Calculated properties

At the r²SCAN level, an O atom (bonded to 2 In and 2 Zn; 3.20 Å from the defect) at interstitial H (charge -1; as a hydroxyl; nearest metals In at 2.4 Å, Zn at 2.5 Å, Zn at 2.5 Å, In at 2.6 Å and Zn at 3.4 Å) in amorphous ternary oxide containing indium and zinc in a mole ratio of 1 to 2 (remark: not checked against measurements; a learned potential made the glass; it may ionize in a larger cell; metals trap two of the electrons, and in HSE06 such forms are almost never as stable as charge +1; without the cell's charged background, about 0.2 eV higher per unit of positive charge; with the core hole its sign may differ) shows an initial-state O 1s binding-energy shift (relative to its element's mean in the defect-free film) of -0.20 eV and an initial-state O 1s binding-energy shift (relative to the same atom without the defect) of -0.12 eV.

According to HSE06-D3(BJ) on r²SCAN+rVV10 geometries, a PtSe2-supported ZrSSe layer (S-Zr-Se upward) in AbC CaB registry (stacking listed bottom to top, anions in uppercase, layers strained to a common in-plane lattice constant) (remark: not checked against measurements; sensitive to the layer spacing, which this method didn't relax) has an energy relative to AbC AbC stacking of 154.30 meV per unit cell.